First-principles data

gallium phosphide in F-43m, recoil event initiated on the phosphorus sublattice, bonded to 4 Ga, 144-atom cell at 0 K, kicked about 3° off [111], 68° from pointing at a bonded neighbour, on a line that passes 2.0 Å from the Ga atom 4.0 Å ahead by r2SCAN molecular dynamics → greatest distance of the primary recoil atom from its original site for an initial kinetic energy of 6.91 eV 2.09 Å, greatest distance of the primary recoil atom from its original site for an initial kinetic energy of 8.29 eV 2.30 Å, greatest distance of the primary recoil atom from its original site for an initial kinetic energy of 9.95 eV 2.59 Å, greatest distance of the primary recoil atom from its original site for an initial kinetic energy of 10.9 eV 2.87 Å, greatest distance of the primary recoil atom from its original site for an initial kinetic energy of 11.9 eV 5.04 Å, greatest distance of the primary recoil atom from its original site for an initial kinetic energy of 13.1 eV 5.25 Å
tungsten diselenide, recoil event initiated on the selenium sublattice, 2H polytype, bonded to 3 W, 168-atom cell at 0 K, at r2SCAN+rVV10's lattice, kicked about 3° off [11-20], 47° from pointing at a bonded neighbour, on a line that passes 0.2 Å from the Se atom 3.3 Å ahead by r2SCAN molecular dynamics → greatest distance of the primary recoil atom from its original site for an initial kinetic energy of 27.1 eV 2.93 Å, greatest distance of the primary recoil atom from its original site for an initial kinetic energy of 29.7 eV 3.73 Å